First-principles data

Formula, Symmetry, Theory, Remark, Highest phonon wavenumber at q = 0 (without LO–TO splitting) [cm-1]
trigonal In3Ga2AlP6, "P3m1, no. 156", GFN1-xTB (tight binding), without LO-TO splitting, 387